{"compound": "hexagonal YPdSn", "space_group": "#189", "method": "PET-OMAD-S (machine-learned potential)", "bulk modulus [GPa]": 99}
{"compound": "orthorhombic Ca3Zn3Cd", "space_group": "#44", "method": "PET-MAD-S 1.6 (machine-learned potential)", "bulk modulus [GPa]": 35}
{"compound": "trigonal TiNiAl2", "space_group": "#156", "method": "PET-OMat-S (machine-learned potential)", "bulk modulus [GPa]": 112}
{"compound": "Cd4SeS2Te", "space_group": "Cm", "method": "Stillinger-Weber (force field)", "bulk modulus [GPa]": 54}